XeF2 adsorbed on Si(100)-(2×1), with one F on each dimer atom, coverage 0.85 per nm², intact
functional: r²SCAN+rVV10
remark: at best metastable, as a reacted form is lower in r2SCAN+rVV10
Q$_{Bader}$(adsorbate), net: 0.01 e
adsorption-induced vacuum level shift: -0.18 eV

adsorbed Ta(NH)F$_5$ species on the N-terminated (10$\bar{1}$1) facet of ε-phase TaN
functional: rev-vdW-DF2
remark: some starts fell apart, so it may be short-lived
adsorbate net charge from Bader charge analysis: -1.79 e
work function change upon adsorption at one adsorbate per 1.12 nm²: 0.64 eV
maximum harmonic vibrational wavenumber of the adsorbate: 3317 cm^-1